{"formula": "amorphous form of InGaZnO4", "case": "Zn atom (bonded to 4 O; 3.41 Å from the defect) at interstitial H (charge +1; as a hydroxyl; nearest metals Ga at 2.3 Å, Zn at 2.4 Å, Zn at 2.6 Å, In at 2.8 Å and In at 2.8 Å)", "xc": "r²SCAN", "remark": "such values missed their lab check; a learned potential made the glass; includes a lasting rearrangement of the glass", "quadrupole coupling C_Q of ⁶⁷Zn [MHz]": -14.3, "field-gradient asymmetry η": 0.33}